BEEF-vdW predicts that Al4Au3Pd (Cc, No. 9) (remark: doubtful: the cell and its end members may not have kept one structure) has an AuAl–PdAl mixing energy (Pnma endmembers as reference) of -21.48 meV atom⁻¹. BEEF-vdW predicts that Pd7AuAl8 (Cm) (remark: doubtful: the cell and its end members may not have kept one structure) has an AuAl–PdAl mixing energy (Pnma endmembers as reference) of -5.860 meV atom⁻¹.